First-principles data

Formula; System; Functional; Remark; Isotropic ⁶⁷Zn hyperfine coupling a [MHz]; Axial ⁶⁷Zn hyperfine coupling b (A∥ = a + 2b) [MHz]
ZnO; Ni_Zn defect, charge +1, spin 3/2, about C3v symmetry, nucleus: Zn with 4 O at 1.95 to 2.03 Å, 3.25 Å from the atom with the most spin, mean of 6 alike; DD-PBE0 on HSE06 geometries; the isotropic part lacks core polarization; -0.86; 0.25